Simulation summary

r²SCAN+rVV10//rev-vdW-DF2 predicts that AlCl3(ad) → AlCl2(ad) + Cl(ad) on Al/Sc-terminated Al3Sc(111) precovered with 10.3 × 10¹⁴ Sc atoms/cm² (periodic surface cell of 1.16 square nanometres) (remark: the same calculation in rev-vdW-DF2 missed its lab check on clean surfaces' barriers; may include the slab's own magnetism; the program warned about an electronic state; an adsorbed state may be short-lived; it may split as it lands; the surface itself rearranges) has an activation barrier from the adsorbed reactant of 0.22 eV.
r²SCAN+rVV10//rev-vdW-DF2 gives the reaction Al(acac)I* → Al(acac)* + I* on Al-terminated Ni2Al3(10-11) (acac: acetylacetonate) (remark: the same calculation in rev-vdW-DF2 missed its lab check; the saddle is mainly another motion than the bond's breaking) an activation barrier from the adsorbed reactant of 0.48 eV.
RPBE//rev-vdW-DF2 gives CH3OH* → CH2OH* + H* on Mo(110) precovered with 2.9 (CH3)3CN/nm² (periodic surface cell of 1.75 square nanometres) (remark: the reactant is unbound in this method, so this means little) an activation barrier from the adsorbed reactant of 0.97 eV.
rev-vdW-DF2 gives the elementary step CCH2CHCCCHCHC* + * → CCHCHCCCHCHC* + H* on Ir(100) (remark: this method missed its lab check) an activation barrier from the adsorbed reactant of 0.79 eV.
rev-vdW-DF2 predicts that the reaction Al(CH3CH(CH2)CH3)2(Me-amd)* → Al(CH3CH(CH2)CH3)2* + Me-amd* on Al-terminated NiAl(100) (Me-amd: N,N'-dimethylacetamidinate) (remark: this method missed its lab check) has an activation barrier from the adsorbed reactant of 0.57 eV and an energy of the transition state relative to the gas-phase reactant of -2.51 eV.
r²SCAN+rVV10//rev-vdW-DF2 predicts that the reaction Mo(NH)I3* → Mo(HI)NI2* on Mo/N-terminated β-Mo2N(001) (remark: the same calculation in rev-vdW-DF2 missed its lab check; the program warned about an electronic state; only an estimate, as no saddle converged) has an activation barrier from the adsorbed reactant of 2.77 eV.
rev-vdW-DF2 predicts that the reaction Rh(EtCp)(cod)* → Rh(cyclo[C(CHCH3)CHCHCHCH])(cod)* + H* on Rh(211) precovered with 7.9 O per nm² (1.78 nm² cell, cod: 1,5-cyclooctadiene) (remark: this method missed its lab check on clean surfaces' barriers; the barrier may be too high, as the path starts above the reactants' lowest state; the surface itself rearranges; the layer rearranges into a higher form than its reference, and a lower one may exist) has an activation barrier from the adsorbed reactant of 1.44 eV.
optB88-vdW//rev-vdW-DF2 predicts that dissociation of adsorbed cyclo[C(CH2CH3)CH2CH2CH2CH] into cyclo[C(CH2CH3)CH2CH2CHCH]* and H* on Al/Ru-terminated RuAl(110) (remark: the same calculation in rev-vdW-DF2 missed its lab check) has an activation barrier from the adsorbed reactant of 0.42 eV and an energy of the transition state relative to the gas-phase reactant of -0.97 eV.
RPBE//rev-vdW-DF2 gives the elementary step Si2Cl6* → SiCl2SiCl3* + Cl* on the Ni/Si-terminated NiSi(111) surface precovered by 1.3 iPr-amd nm⁻² (1.54 nm² cell, iPr-amd: N,N'-diisopropylacetamidinate) (remark: the reactant is unbound in this method, so this means little) an activation barrier from the adsorbed reactant of 0.78 eV.
RPBE//rev-vdW-DF2 predicts that the reaction Pt(CH2CHCH2)2* → Pt(CH2CHCH2)* + CH2CHCH2* on Si-terminated PtSi(011) (axes b < a < c) precovered with 2.5 H per nm² (1.58 nm² cell) (remark: the saddle is mainly another motion than the bond's breaking) has an activation barrier from the adsorbed reactant of 0.25 eV, an energy of the transition state relative to the gas-phase reactant of -2.05 eV and an energy of the transition state less that on the clean surface, both relative to the gas of -0.03 eV.
r²SCAN+rVV10//rev-vdW-DF2 predicts that the reaction Mo(N(CH3)2)4* → Mo(CH3NCH2)(N(CH3)2)3* + H* on Si-terminated tetragonal MoSi2(112) precovered with 4.8 H per nm² (periodic surface cell of 1.65 square nanometres) (remark: the same calculation in rev-vdW-DF2 missed its lab check on clean surfaces' barriers; the surface itself rearranges) has an activation barrier from the adsorbed reactant of 0.93 eV.
rev-vdW-DF2 predicts that the reaction Ta(N(CH3)2)4(NH2)* = Ta(N(CH3)2)3(NH2)* + N(CH3)2* on the ε-TaN(10-11) surface terminated by N (remark: this method missed its lab check) has an activation barrier from the adsorbed reactant of 0.52 eV.
optB88-vdW//rev-vdW-DF2 predicts that the reaction Al(CH3)3* → Al(CH3)2* + CH3* on Ru(0001) precovered with 2.5 acac per nm² (1.59 nm² cell, acac: acetylacetonate) (remark: the same calculation in rev-vdW-DF2 missed its lab check on clean surfaces' barriers; an adsorbed state may be short-lived; the barrier may be too low, as DFT didn't follow the whole path; the saddle is mainly another motion than the bond's breaking) has an activation barrier from the adsorbed reactant of 0.38 eV.
r²SCAN+rVV10//rev-vdW-DF2 gives Hf(NH)F* → Hf(NH)* + F* on Hf/N-terminated HfN(100) (remark: the same calculation in rev-vdW-DF2 missed its lab check) an activation barrier from the adsorbed reactant of 1.53 eV.
RPBE//rev-vdW-DF2 gives the elementary step AlH3* + * → AlH2* + H* on Pt(111) an activation barrier from the adsorbed reactant of 0.04 eV and an energy of the transition state relative to the gas-phase reactant of -2.68 eV.
optB88-vdW//rev-vdW-DF2 predicts that the surface reaction Mo(PF3)2_ads → Mo(PF3)_ads + PF3_ads on Mo5Si3(110), Si termination (remark: the same calculation in rev-vdW-DF2 missed its lab check; an earlier saddle may be higher) has an activation barrier from the adsorbed reactant of 1.73 eV.
optB88-vdW//rev-vdW-DF2 predicts that SiH3CH3(ad) → SiH2CH3(ad) + H(ad) on Co/Si-terminated CoSi(100) precovered with 13.7 × 10¹⁴ Si atoms/cm² (periodic surface cell of 1.17 square nanometres) (remark: the same calculation in rev-vdW-DF2 missed its lab check on clean surfaces' barriers) has an activation barrier from the adsorbed reactant of 0.72 eV, a reverse activation barrier from the separately adsorbed products of 1.73 eV and an energy of the transition state relative to the gas-phase reactant of 0.30 eV.
RPBE//rev-vdW-DF2 gives the reaction N2* → 2 N* on Si-terminated NbSi2(10-12) precovered with 15.6 Si per nm² (periodic surface cell of 1.53 square nanometres) (remark: the surface itself rearranges; the layer rearranges into a lower form than its reference; an adsorbed state may be short-lived; the layer has a lower arrangement that the search missed; the barrier may be far too high, as the path may not begin at the reactant's lowest pose; the layer is metastable) an activation barrier from the adsorbed reactant of 1.94 eV.
rev-vdW-DF2 predicts that the reaction SiHCl3* → SiHCl2* + Cl* on Si-terminated CoSi2(111) precovered with 1.3 iPr-amd per nm² (1.49 nm² cell, iPr-amd: N,N'-diisopropylacetamidinate) (remark: this method missed its lab check on clean surfaces' barriers) has an activation barrier from the adsorbed reactant of 0.96 eV, a reverse activation barrier from the separately adsorbed products of 1.97 eV and an energy of the transition state relative to the gas-phase reactant of 0.54 eV.
r²SCAN+rVV10//rev-vdW-DF2 predicts that dissociation of adsorbed Si2H6 into 2 adsorbed SiH3 on the Si-terminated NiSi2(111) surface precovered with 15.6 Si per nm² (periodic surface cell of 1.15 square nanometres) (remark: the same calculation in rev-vdW-DF2 missed its lab check on clean surfaces' barriers) has an activation barrier from the adsorbed reactant of 1.13 eV, an energy of the transition state relative to the gas-phase reactant of 0.81 eV and an energy of the transition state less that on the clean surface, both relative to the gas of 0.30 eV.
RPBE//rev-vdW-DF2 gives the reaction CH3NCH2* → CH3NCH* + H* on Sc/Si-terminated ScSi(010) (axes c < a < b) an activation barrier from the adsorbed reactant of 0.80 eV and an energy of the transition state relative to the gas-phase reactant of -0.27 eV.
rev-vdW-DF2 gives the reaction Al(MeCp)(CH3)* → Al(MeCp)* + CH3* on Al-terminated D023-ZrAl3(110) (remark: this method missed its lab check) an activation barrier from the adsorbed reactant of 0.10 eV.
rev-vdW-DF2 predicts that the reaction Cu(Me-amd)* → Cu(CH3NC(CH3)NCH2)* + H* on Al-terminated θ-CuAl2(001) precovered with 6.8 CH3 per nm² (1.46 nm² cell, Me-amd: N,N'-dimethylacetamidinate) (remark: this method missed its lab check on clean surfaces' barriers; the surface itself rearranges; the layer rearranges into a higher form than its reference, and a lower one may exist) has an activation barrier from the adsorbed reactant of 1.59 eV, an energy of the transition state relative to the gas-phase reactant of -1.91 eV and an energy of the transition state less that on the clean surface, both relative to the gas of 1.83 eV.
optB88-vdW//rev-vdW-DF2 gives the reaction Ti(N(CH3)2)3(Cp)* → Ti(cyclo[CCHCHCHCH])(N(CH3)2)3* + H* on Si-terminated C54-TiSi2(111) precovered with 17.6 Ti per nm² (periodic surface cell of 1.82 square nanometres) (remark: the same calculation in rev-vdW-DF2 missed its lab check on clean surfaces' barriers; the program warned about an electronic state; an adsorbed state may be short-lived) an activation barrier from the adsorbed reactant of 0.13 eV.